* TiSn9O20 (C2/m), electrons: HSE06 + SOC (S²σ/τ)_max at T = 600 K subject to abs(S) ≥ 100 μV/K 6.0 ×10¹⁰ W/(m K² s)
* cubic BaSnO₃ (Pm3̄m), absolute temperature 300 K: r2SCAN cutoff frequency for 50% of the phonon heat transport in 100 nm grains 140 cm-1, cutoff frequency for 90% of the phonon heat transport in 100 nm grains 293 cm-1
* NiMn2SnO6 (P1): r2SCAN+U (remark: without LO-TO splitting) ω_max(Γ) 630 cm-1
* Y₂FeCrO₆ (P2₁/c): r2SCAN+U root-mean-square displacement of Y along one axis at 298 K 0.066 angstrom, root-mean-square displacement of Fe along one axis at 298 K 0.062 angstrom, root-mean-square displacement of Cr along one axis at 298 K 0.054 angstrom, root-mean-square displacement of O along one axis at 298 K 0.073 angstrom